First-principles data

Within PBEsol ΔSCF on r2SCAN+rVV10 geometries, a Cl atom (in Cl5Ta; bonded to Ta; Cl-Ta 2.32 Å; one of 3 alike) of reacted TaCl5 (inserted into a surface Si-O bond) on surface of dried amorphous SiO₂, with exposed Si atoms under strain and 1.4 free OH per square nanometre (at a coverage of 0.69/nm²) (remark: its lab check passed, but had no case like this; one small patch, and a learned potential made the glass; the surface is metastable, as it has a lower form; other products may be lower) is found to have a Cl 2p3/2 core-electron binding energy (CEBE) from the adsorbate-free substrate's vacuum level on a scale anchored to one measured line of 204.44 eV.